Task: estimate the PET-OMAD-S (machine-learned potential) result for MgLu3O (Pm-3m).
Answer: shear modulus (Hill average) 38.80 GPa, Young's modulus (Hill average) 99.50 GPa, elastic constant C11 110.7 GPa, elastic constant C12 58.90 GPa, elastic constant C44 50.86 GPa and Poisson's ratio (Hill average) 0.282